Simulation summary

[r²SCAN] tetragonal ordered Mg0.5Cd0.5SnP2(312) in I-4, #82 (remark: may be polar): surface energy = 0.9 J/m2
[Boltzmann equation in r²SCAN, with S's mass set to 8] tetragonal Ba2S3 in I41md, #109, temperature: 300, grain: 20, mass of: S, mass: 8.0: share of the lattice thermal conductivity that is tunnelling between modes at 300 K by the Boltzmann equation in r2SCAN, with one element's mass changed = 21.36 %, share of the heat-carrying phonons' scattering that is by four-phonon collisions at 300 K by the Boltzmann equation in r2SCAN, with one element's mass changed = 29.0 %, free path beyond which half of the heat is carried at 300 K by the Boltzmann equation in r2SCAN, with one element's mass changed = 8.7 nm, lattice thermal conductivity along a at 300 K by the Boltzmann equation in r2SCAN, with one element's mass changed = 1.22 W/(m K), lattice thermal conductivity along b at 300 K by the Boltzmann equation in r2SCAN, with one element's mass changed = 1.22 W/(m K), lattice thermal conductivity along c at 300 K by the Boltzmann equation in r2SCAN, with one element's mass changed = 0.68 W/(m K)
[HSE] AlMo2O6 in P42/mnm: volume = 10 Å³/atom
[r²SCAN] 2H-SiC in P63mc, temperature: 300: lattice thermal conductivity in its best direction at 300 K by the Boltzmann equation in r2SCAN = 501.33 W/(m K), mean lattice thermal conductivity with one isotope of each element at 300 K by the Boltzmann equation in r2SCAN = 537.61 W/(m K), share of the heat-carrying phonons' scattering that is by four-phonon collisions at 300 K by the Boltzmann equation in r2SCAN = 1.2 %, free path beyond which half of the heat is carried at 300 K by the Boltzmann equation in r2SCAN = 946.8 nm, lattice thermal conductivity along a at 300 K by the Boltzmann equation in r2SCAN = 501.33 W/(m K), lattice thermal conductivity along b at 300 K by the Boltzmann equation in r2SCAN = 501.33 W/(m K); vs experiment: SiC (6H, P63mc): thermal conductivity = 490 W/(m K) (single crystal, in the basal plane, 300 K, high purity)
[time-dependent r²SCAN] tetragonal IrAl5 in I4/mcm, #140: main peak of electron energy loss by TDDFT = 16.9 eV
[Boltzmann equation in PET-MAD, on a structure that the potential relaxed and DFT didn't] orthorhombic yttrium(III) telluride in Fddd, #70, temperature: 300: share of the lattice thermal conductivity that is tunnelling between modes at 300 K by the Boltzmann equation in a learned potential = 7.61 %, share of the heat-carrying phonons' scattering that is by four-phonon collisions at 300 K by the Boltzmann equation in a learned potential = 5.4 %, free path beyond which half of the heat is carried at 300 K by the Boltzmann equation in a learned potential = 50.2 nm, lattice thermal conductivity along a at 300 K by the Boltzmann equation in a learned potential = 2.22 W/(m K), lattice thermal conductivity along b at 300 K by the Boltzmann equation in a learned potential = 2.35 W/(m K), lattice thermal conductivity along c at 300 K by the Boltzmann equation in a learned potential = 2.42 W/(m K)
[GGA-PBEsol] rhombohedral TaVC2 in R-3m, #166: net moment = 0.0 μB/atom
[r²SCANh] MgSnAsP in I212121: volume = 26 Å³/atom
[r²SCAN] rhombohedral TmIr3Ge7 in R-3c, #167: transmittance of daylight through a film 10 nm thick = 19 %, plasmonic quality −ε1/ε2 at 633 nm = 0.00, reflectance at 633 nm = 50 %, contrast of the reflectance between polarisations at 633 nm = 3 points, mean ε2 of the transitions between bands from 800 to 2500 nm = 15.6, mean absorption of a small sphere in water from 700 to 1350 nm = 2.34 μm² per μm³
[r²SCAN] orthorhombic Sr2Au5Zn5(112) in Cmmm, #65: surface energy = 0.9 J/m2
[r²SCAN] tetragonal Y4GeSe3 in I4/mmm, #139: resistivity at 300 K of a square wire 8 nm wide in r2SCAN, with any correction for spin-orbit coupling = 36.4 μΩ cm, Drude lifetime of the electrons at 300 K in r2SCAN, with any correction for spin-orbit coupling = 11.0 fs, phonon-limited resistivity at 77 K by Ziman's formula = 3.67 μΩ cm, plasma energy in r2SCAN, with any correction for spin-orbit coupling = 4.42 eV, rise of the phonon-limited resistivity with temperature at 300 K in r2SCAN, with any correction for spin-orbit coupling = 0.358 % per K, ratio of the highest to the lowest resistivity by direction in r2SCAN, with any correction for spin-orbit coupling = 1.27
[r²SCAN+rVV10] monoclinic Mg3SeS2 in Cc, #9: volume = 24 Å³/atom
[r²SCANh] monoclinic lanthanum oxysulfate in C2/c, #15: electronic permittivity = 3.45, lowest optical vibration at Γ = 86 cm⁻¹, highest vibration at Γ, with the longitudinal shift = 1230 cm⁻¹
[HSE06+D3] Rb2Se2O5 in P1: computed least direct gap = 5.07 eV, computed band gap with spin-orbit coupling = 4.99 eV, density = 3.83 g/cm³, energy above competing phases = 1 meV/atom
[Boltzmann equation in the hybrid HSE06+D3] rhombohedral ZrGeO3 in R-3, #148, temperature: 300: mean lattice thermal conductivity at 300 K by the Boltzmann equation in HSE06 = 5.93 W/(m K), lattice thermal conductivity in its worst direction at 300 K by the Boltzmann equation in HSE06 = 2.10 W/(m K), ratio of the best direction's lattice thermal conductivity to the worst's at 300 K by the Boltzmann equation in HSE06 = 3.74, mean width of the phonons, as a share of their frequency, at 300 K by the Boltzmann equation in HSE06 = 3.70 %, share of the lattice thermal conductivity that is tunnelling between modes at 300 K by the Boltzmann equation in HSE06 = 5.72 %
[HSE] cubic calcium hexafluoroplumbate in Fm-3m, #225: computed least direct gap = 5.96 eV, computed band gap with spin-orbit coupling = 5.98 eV
[HSE06+D3] orthorhombic La3AlTe6 in Cmc21, #36: computed band gap = 1.6 eV
[r²SCAN] ScNb3C4 in Cmmm: spin polarisation of the current, negative for the minority spin = 0.00 %, lowest plasma frequency of any direction = 4.84 eV, highest plasma frequency of any direction = 5.27 eV, resistivity times mean free path = 12.4 10⁻¹⁶ Ω m², resistivity times mean free path, along the best axis = 11.4 10⁻¹⁶ Ω m², resistivity times mean free path, along the worst axis = 14.0 10⁻¹⁶ Ω m²
[r²SCAN+rVV10] shandite-type Rh3Sn2S2: shear modulus = 58 GPa, Young's modulus = 151 GPa
[r²SCAN+rVV10] rhombohedral InSiSe3 in R-3, #148, temperature: 300: lattice thermal conductivity along c at 300 K by the Boltzmann equation in r2SCAN = 1.34 W/(m K)
[r²SCAN] rhombohedral Sc2InS in R-3m, #166: density = 4.71 g/cm³, energy above competing phases = 23 meV/atom, cohesive energy = 4.67 eV/atom, states at Fermi level = 0.50 per eV per atom
[harmonic phonons (r²SCAN, with PBEsol+U's Born charges)] monoclinic NaNi3O6 in C2/m, #12: zero-point energy by r2SCAN = 78.2 meV per atom, top of the phonon spectrum by r2SCAN = 679 cm⁻¹, lowest phonon among the waves that double the cell (negative if imaginary) by r2SCAN = 35 cm⁻¹, ratio of the lowest phonon gap's upper edge to its lower (1 if there is no gap) by r2SCAN = 1.02, harmonic heat capacity per volume at 298 K by r2SCAN = 2.538 MJ/(m³·K)
[r²SCAN] rhombohedral Sc2PS in R-3m, #166: volume = 18 Å³/atom
[r²SCAN] monoclinic Dy2PdCu in P21/m, #11: phonon-limited resistivity at 300 K along the best direction in r2SCAN = 17.57 μΩ cm
[G₀W₀@r²SCAN (with r²SCAN's spin-orbit coupling added)] monoclinic IrSb2 in P21/c, #14: computed least direct gap by G0W0 with spin-orbit coupling = 1.05 eV, computed excess of the least direct gap over the band gap by G0W0 with spin-orbit coupling = 0.20 eV
[r²SCAN] orthorhombic Sr3Al2N4 in Pnna, #52: lattice thermal conductivity in its best direction at 300 K by the Boltzmann equation in r2SCAN = 5.85 W/(m K)
[r²SCAN] tetragonal La2SnO2 in I4/mmm, #139: energy of formation = -2.7 eV/atom
[HSE] monoclinic Cu2CdGeTeS3 in Cm, #8: computed least direct gap = 1.26 eV, density = 5.04 g/cm³, energy above competing phases = 32 meV/atom
[r²SCAN] Ti5Sn2 in C2/m, (31-1) surface: work function = 4.2 eV
[r²SCAN+rVV10] orthorhombic Y3Au4Zn2 in Amm2, #38: net moment = 0.0 μB/atom
[GGA-PBEsol] orthorhombic Sc6SbSe4 in Cmcm, #63: density = 5.18 g/cm³, energy above competing phases = 40 meV/atom, states at Fermi level = 0.70 per eV per atom
[r²SCAN] rhombohedral Sc4Bi3Se in R-3m, #166: volume = 25 Å³/atom